First-principles data

PBEsol ΔSCF on r2SCAN+rVV10 geometries gives a surface Ir atom (bonded to 9 Ir, and to C of the adsorbate; 0.1 Å above the adsorbate-free surface's top heavy atom) beside the adsorbed product of the step GaMe3 → GaMe2* + Me* on clean Ir(111) (surface coverage 0.98 nm⁻²) (remark: its lab check passed, but had no case like this; the product may have lower forms) an Ir 4f7/2 core-level binding energy relative to E_F (calibrated against one experimental peak) of 60.48 eV and an Ir 4f7/2 core-level shift with respect to the substrate line of -0.32 eV.